{"formula": "Ta cluster of 2 atoms on β-Si3N4(10-10) carrying 4.5 NH2/nm² and 4.5 NH/nm²", "case": "lowest-energy non-flat-lying structure", "xc": "r2SCAN+rVV10", "remark": "may include a change of the surface itself", "shortest Ta-Ta bond length in the cluster [Å]": 2.23, "nearest-neighbor distance to a surface N atom [Å]": 2.33, "Σq_Bader over the cluster atoms [e]": 0.19, "μ_spin(cluster), Hirshfeld [Bohr magnetons]": 0.2, "binding energy of the cluster to the surface, relative to the free cluster in the same frozen geometry (positive if bound) [eV]": 2.94}